First-principles data

Within DFT-LDA, FeTaO₄ (iron(III) tantalate) in Cmm2 (remark: not the ground state) is found to have a magnetization M of 0.61 Bohr magnetons per atom.

CsCl-type MgSc was studied in DFT-LDA, where its mean atomic volume equals 21.5 Å3/atom.

NbO₆RuSr₂ in I4/m was studied in DFT (PBE), where its E_f equals -2.42 eV per atom.

Within PET-OMat-S (machine-learned potential), CrB in Cmcm (+2% uniaxial strain along [010]) is found to have a strain energy of 4.965 meV/atom and an axial stress under uniaxial loading (tensile positive) of 9.422 GPa.

Cu₇InO₄ in P2/m (+1.5% uniaxial strain along [001]) was studied in SevenNet-0+D3(BJ) (machine-learned potential) (remark: doubtful: it relaxed to a cell whose proportions differ from the given one's by over 8%), where its mean atomic volume equals 13.1 Å3/atom.

Within r2SCAN meta-GGA, Al₈Cu₃Ir in C222 (+1.5% biaxial strain in the (010) plane) is found to have a first-shell Ir bond distance (max.) of 2.589 Å and a strain along the (010) plane normal of -1.154 %.

PtSSe in P3̄m1 (on the lattice of HfSeS) was studied in r2SCAN meta-GGA, where its computed minimum direct energy gap equals 1.148 eV.

Within DFT-LDA, Ca₂F₆Sr in I4/mmm (-2% biaxial strain in the (001) plane) is found to have a direction-averaged hole mass mh (harmonic mean) of 1.843 m₀, a strain energy of 6.374 meV/atom and an average in-plane stress (tensile positive) of -3.899 GPa.

Ge₂N₈Si₃Sn in Pm (+1.2% biaxial strain in the (001) plane) was studied in DFT (PBEsol), where its CBM effective mass equals 0.35 m₀.

Within DFT (PBEsol), AuGa₃ in Amm2 (+4.5% biaxial strain in the (001) plane) is found to have a first-shell Ga bond distance (max.) of 3.225 Å and a strain along the (001) plane normal of -4.473 %.

B2 AuZn (-1% biaxial strain in the (001) plane) was studied in DFT (PBE), where its average DOS within approximately ±0.2 eV of the Fermi level equals 0.244 states/eV per atom, its mean magnitude of the group velocity on the Fermi surface equals 14.52 10⁵ m/s and its average in-plane stress (tensile positive) equals 0.020 GPa.

K₂O₆TiW in P4/mmm was studied in DFT (PBE), where its average DOS within approximately ±0.2 eV of the Fermi level equals 0.084 states/eV per atom.